When the band of the Si-H stretch of SiH2 bonded to Cl and Si (2 modes per cell) at the reacting site before the step SiH2Cl* → SiH* + HCl(g) (at two bonded surface atoms (Si-SiH2Cl and Si-H)) on Si(110) slab with H atoms on the remaining surface sites (1.3 nm² cell) is calculated with r²SCAN+rVV10 (remark: not checked against measurements; this method's intensities are noisy on Si and Ge, and weak ones by twofold or more), the absolute IR intensity A per cell (E-field perpendicular to the surface) is 4.1 km/mol.